Simulation summary

Compound  Space group  System  Method  Remark  Result  measured
Bi$_{3}$InO$_{6}$  R$\bar{3}$  hole transport  r2SCAN with spin–orbit coupling  -  (S²σ/τ)_max at T = 300 K 12 ×10¹⁰ W/(m K² s); (S²σ/τ)_max at T = 600 K 14 ×10¹⁰ W/(m K² s); (S²σ/τ)_max at T = 900 K 15 ×10¹⁰ W/(m K² s)  -
Bi$_{6}$WO$_{12}$  R$\bar{3}$  -  r2SCAN+rVV10  -  volume per atom 15.2 A^3/atom  -
Ba$_{2}$ZnBi$_{2}$  Ibam  -  r2SCAN+rVV10  -  root-mean-square displacement of Ba along one axis at 298 K 0.120 Å; root-mean-square displacement of Zn along one axis at 298 K 0.121 Å; root-mean-square displacement of Bi along one axis at 298 K 0.113 Å  -
Mg$_{6}$ZrS$_{8}$  Fm$\bar{3}$m  -  r²SCAN  -  F$_{vib}$(50 K) 41 meV per atom; F$_{vib}$(100 K) 39 meV per atom; F$_{vib}$(200 K) 26 meV per atom; F$_{vib}$(298 K) 4 meV per atom; F$_{vib}$(600 K) -107 meV per atom; F$_{vib}$(1000 K) -313 meV per atom  -
monoclinic SiP2O7  P21/c  -  r²SCAN  without LO-TO splitting  highest-frequency Γ mode without LO–TO splitting 1313 cm-1  SiP2O7 (cubic, Pa-3): highest zone-centre phonon = 1234 cm⁻¹ (polycrystal, Ag mode, Raman spectroscopy)
rutile-type IrO$_{2}$  -  -  r²SCAN  -  first moment of the normalized iridium partial phonon density of states 213 cm-1; first moment of the normalized oxygen partial phonon density of states 550 cm-1  -
Al3Sn(BO3)4  R32  -  r2SCAN and HSE06  -  maximum longitudinal piezoelectric modulus e 0.04 C m⁻²; maximum d$_{33}$ over all directions 0.1 pC/N; max. shear d coefficient 1.3 pC/N; magnitude of the piezoelectric charge constant under hydrostatic pressure 0.0 pC/N; effective g$_{33}$ along the optimum direction 0.5 mV m/N; largest squared electromechanical coupling coefficient for thickness vibration 0.0 %  -
CrSnRuO$_{6}$  P4$_{2}$nm  evaluated at temperature T = 600 K  r2SCAN+U  -  lattice thermal conductivity along the a axis within a single 100 nm grain 6.4 W/mK; b-axis lattice thermal conductivity of a single 100 nm grain 6.4 W/mK; lattice thermal conductivity along the c axis within a single 100 nm grain 7.1 W/mK  -
cubic CsPbCl3  Pm-3m  -  r2SCAN with spin–orbit coupling  -  undoped thermopower S at 600 K with relaxation time inversely proportional to the DOS 162 uV/K; undoped thermopower S at 900 K with relaxation time inversely proportional to the DOS 118 uV/K  -
MgNi2O3  Immm  at 300 K  r2SCAN+U  -  lattice thermal conductivity along the a axis within a single 100 nm grain 16 W/mK; b-axis lattice thermal conductivity of a single 100 nm grain 14 W/mK; lattice thermal conductivity along the c axis within a single 100 nm grain 11 W/mK  -
CuRu$_{3}$O$_{12}$  R3c  -  r²SCAN  -  mean on-site force constant Φ$_{ii}$ of Cu 111 N/m; mean on-site force constant Φ$_{ii}$ of Ru 1020 N/m; mean on-site force constant Φ$_{ii}$ of O 258 N/m  -
ordered Mg$_{0.2}$Cd$_{0.8}$S  R3m  hole transport  r2SCAN with spin–orbit coupling  -  Seebeck coefficient (1e+18 cm⁻³ doping, 300 K) 567 uV/K; Seebeck coefficient (1e+19 cm⁻³ doping, 300 K) 369 uV/K; Seebeck coefficient (1e+20 cm⁻³ doping, 300 K) 178 uV/K; Seebeck coefficient (1e+21 cm⁻³ doping, 300 K) 60 uV/K  -